At the DFT (r2SCAN) level, FeCo₃B₄ [Pm] shows a volume of 7.7 Å³ per atom.

According to DFT (r2SCAN), Zr36Au16SiC18P [Pm] has a volume of 16.9 Å³ per atom.

At the DFT (r2SCAN) level, Bi₄AuMo₂ReO₁₆ [P2] shows a volume of 14.5 Å³ per atom.

According to HSEsol, SrCa₂F₆ [P3̄m1] has a volume of 14.0 Å³ per atom.